InAl$_{5}$As$_{6}$ (C2, No. 5), (100) face, film 6.1 angstroms in thickness; EV93; electron affinity: 4.51 eV
KCO (I4/mmm, No. 139); DFT (r2SCAN); theoretical energy band gap: 2.90 eV
Zr$_{5}$NiSb$_{3}$ (P6$_{3}$/mcm, No. 193), tantalum replacing zirconium (8-fold site), 1 out of 20; r2SCAN+SOC (remark: doubtful: it includes the strain energy of another functional's geometry); substitution energy E$_{sub}$: 1.29 eV
Y$_{3}$ScAl$_{4}$ (P4/mmm, No. 123); PET-OMat-S (machine-learned potential); cell volume per atom: 22.3 Å³/atom
ZrU$_{3}$S$_{4}$Se$_{4}$ (Pm, No. 6); hybrid DFT (HSE06) (remark: doubtful: it includes the strain energy of another functional's geometry); formation energy from the elements: -1.77 eV/atom
Cd$_{7}$ZnS$_{5}$Se$_{3}$ (P3m1, No. 156), neutral cadmium vacancy (site 3 of 7), 48-atom cell, chemical potentials of the pure elements; r2SCAN+rVV10; defect formation enthalpy ΔH$_{f}$: 4.40 eV
BaSrSi (Pnma, No. 62), (100) face, film 4.2 angstroms in thickness; SG4; valence band maximum below the vacuum level: 2.15 eV
Fe$_{5}$Pt$_{3}$Pd$_{2}$ (P4/mmm, No. 123); MGGAC; near-Fermi-level density of states (DOS, window half-width ≈ 0.2 eV): 0.576 states/eV per atom; spin polarization ratio near the Fermi energy: -55.60 %; maximum spin magnetic moment on a single atom: 3.229 μB